DFT results

1. a-InGaZnO4 obtained at a quenching rate of 270 K ps⁻¹, 12 O atoms (those within 4 Å of the defect) at interstitial H (charge -1; as H on metal; nearest metals Zn at 1.7 Å, In at 2.0 Å, Zn at 2.1 Å, Ga at 2.7 Å and Ga at 3.4 Å): r2SCAN (remark: not checked against measurements; a learned potential made the glass; usually not the lowest form at this charge; without the cell's charged background, about 0.2 eV higher per unit of positive charge) average initial-state O 1s BE shift vs. the same atoms in the defect-free cell -0.02 eV